At the r²SCAN level, Cu2HgSiSe2S2 (space group C2) shows a magnetic moment of 0.00 μB per atom. According to HSE, TiO₂-II has a magnetic moment of 0.00 μB per atom. According to r2SCAN0, Hf₇RuO₁₆ (space group R3̄m) has a magnetic moment of 0.08 μB per atom. At the r2SCANh level, Bi23GaGe2O40 (space group P1) shows a magnetic moment of 0.00 μB per atom. At the GGA-PBEsol level, Ho₅Tl₄ (space group P6₃/mcm) (remark: 4f moments left out) shows a magnetic moment of 0.00 μB per atom. At the PBE0 level, Sr7Mg16PtO24 (space group Fmm2) shows a magnetic moment of 0.00 μB per atom. According to r2SCAN+rVV10, SrAl₂Te₄ (space group P4/nbm) has a magnetic moment of 0.00 μB per atom. According to r²SCAN, Co₃GaGe₂ (space group P6/mmm) has a magnetic moment of 0.00 μB per atom. According to r²SCAN, NiIrIn (space group C2/m) has a magnetic moment of 0.19 μB per atom. At the r2SCAN+rVV10 level, Pb₃Se₄ (space group R3̄m) shows a magnetic moment of 0.00 μB per atom. According to r²SCAN, NiPt₁₅Si₈ (space group I4̄m2) has a magnetic moment of 0.00 μB per atom. At the r2SCAN+rVV10 level, AgSb₂F₁₂ (space group P1̄) (remark: the magnetic order is undecided) shows a magnetic moment of 0.00 μB per atom. At the r²SCAN level, AgInSnSe4 (space group I-4) shows a magnetic moment of 0.00 μB per atom. At the r2SCAN+U level, Cr8ZrTi7F48 (space group I4/mmm) shows a magnetic moment of 0.00 μB per atom. According to r²SCAN, ordered Ba₀.₅Ca₀.₅ZrO₃ (space group Imm2) has a magnetic moment of 0.00 μB per atom. At the r²SCAN level, LaAuO₃ (space group Pbcm) shows a magnetic moment of 0.00 μB per atom. At the r²SCAN level, Cu₅Si (space group P6̄2m) shows a magnetic moment of 0.00 μB per atom. According to HSE, ordered ZnSiAs₀.₅P₁.₅ (space group C2) has a magnetic moment of 0.00 μB per atom. At the r²SCAN level, AgCuAl₂S₄ (space group I4̄2m) shows a magnetic moment of 0.00 μB per atom. At the r²SCAN level, Li₂ZnSiS₄ (space group Pmn2₁) shows a magnetic moment of 0.00 μB per atom. According to r²SCAN, DyEr₆S₈ (space group Fm3̄m) (remark: 4f moments left out) has a magnetic moment of 0.00 μB per atom. According to HSEsol, La11CeAu12Bi16 (space group P-4) has a magnetic moment of 0.03 μB per atom. According to r²SCAN, LiRh2Al (space group Fm-3m) has a magnetic moment of 0.00 μB per atom. At the r²SCAN level, PrNi₅B₂ (space group Immm) (remark: 4f moments left out) shows a magnetic moment of 0.00 μB per atom.